{"formula": "the reaction MoCp2Cl2* → MoCp2Cl* + Cl* on Mo(110) precovered with 11.4 H per nm²", "case": "1.75 nm² cell", "xc": "r2SCAN+rVV10//rev-vdW-DF2", "remark": "the same calculation in rev-vdW-DF2 missed its lab check on clean surfaces' barriers; an adsorbed state may be short-lived; the top lies below the separated reactants or products", "activation barrier relative to the adsorbed reactant [eV]": -0.08}